First-principles data

orthorhombic CaCrO$_3$ [Pnma]; r2SCAN+U; density: 4.44 g/cm³; energy above competing phases: 47 meV/atom
orthorhombic Li$_3$LuRh$_4$ [Cmmm]; DFT (r2SCAN); volume: 14.0 Å³/atom
rock-salt CsF [Fm-3m]; r2SCAN+rVV10; shear modulus: 11 GPa; Young's modulus: 30 GPa [observed: shear modulus = 9.61 GPa (NaCl structure, polycrystal, 298 K, Voigt-Reuss-Hill average of single-crystal constants, from single-crystal elastic constants), Young's modulus = 25.41 GPa (NaCl structure, polycrystal, 298 K, Voigt-Reuss-Hill average of single-crystal constants, from single-crystal elastic constants)]
rhombohedral Mg$_2$PI [R$\bar{3}$m]; a fit to the RPA's screening (on r2SCAN's bands); inverse range of the screening: 1.19 Å⁻¹
monoclinic LaMoBO$_6$ [P2$_1$]; r2SCAN+rVV10; formation energy: -2.86 eV/atom
monoclinic LiMnOCl [C2/m]; DFT (r2SCAN); largest atomic moment: 3.98 μB; magnetisation: 0.00 T; lead of parallel spins over the best other order: -103.2 meV per magnetic atom
trigonal Eu$_2$PO$_3$N [P$\bar{3}$m1]; r2SCAN+U, with Eu²⁺ and U = 5 eV; band gap with the 4f electrons by r2SCAN+U: 1.53 eV
tetragonal NaOH·2H$_2$O [P4mm]; r2SCAN+rVV10; density: 1.71 g/cm³; energy above competing phases: 29 meV/atom; cohesive energy: 3.57 eV/atom
trigonal Na$_2$TeI$_6$ [P$\bar{3}$1c]; hybrid DFT (HSE06); calculated least direct gap: 2.69 eV
trigonal RbTl$_5$O$_3$ [P31m]; r2SCAN+rVV10; calculated least direct gap: 1.40 eV
rhombohedral PbLa$_2$MnO$_6$ [R3]; r2SCAN+U; calculated band gap: 0.62 eV
hexagonal PaUTi [P6$_3$/mmc]; DFT (r2SCAN); shear modulus: 103 GPa; Young's modulus: 228 GPa
NaReSiO6 [P312]; DFT (r2SCAN); formation energy: -2.09 eV/atom
tetragonal CsSn$_2$Cl$_5$ [I4/mcm]; DFT (r2SCAN); formation energy: -1.48 eV/atom
tetragonal KGdRu$_4$Ge$_4$ [P4/mmm]; DFT (PBE); density: 7.47 g/cm³; energy above competing phases: 56 meV/atom; cohesive energy: 5.02 eV/atom; states at Fermi level: 0.68 per eV per atom
rhombohedral LaCmBr$_6$ [R3]; r2SCAN+rVV10; density: 4.76 g/cm³; energy above competing phases: 89 meV/atom; cohesive energy: 4.25 eV/atom
orthorhombic SrSm$_2$BeO$_5$ [C222$_1$]; hybrid DFT (HSE06) (remark: 4f levels left out); calculated least direct gap: 5.30 eV
orthorhombic CuCoO(PO$_4$) [Imma]; r2SCAN+U; formation energy: -1.65 eV/atom
tetragonal Ca$_3$LaSbTe$_3$ [P4$_2$/mcm]; DFT (r2SCAN); magnetic moment: 0.00 μB/atom
cubic LiNi$_3$O$_4$ [Pm$\bar{3}$m]; DFT (r2SCAN); magnetic moment: 0.00 μB/atom
tetragonal LaIr$_2$Al$_2$ [P4/nmm]; DFT (r2SCAN); volume: 18.9 Å³/atom
orthorhombic KFeF$_3$ [Cmmm]; r2SCAN+U fit to orders, Monte Carlo; Néel temperature by the fit to orders: 116 K [observed: KFeF3 (cubic perovskite): Néel temperature = 115 K]
corundum-type In$_2$O$_3$ [R$\bar{3}$c]; DFT (r2SCAN); density: 7.23 g/cm³; energy above competing phases: 21 meV/atom; cohesive energy: 4.49 eV/atom [observed: density = 7.31 g/cm³ (rhombohedral, calculated from the unit cell); In2O3 (Ia-3): cohesive energy = 4.46 eV per atom (heats of formation)]
tetragonal RbSiF$_5$ [P4/mmm]; r2SCAN+rVV10; formation energy: -3.41 eV/atom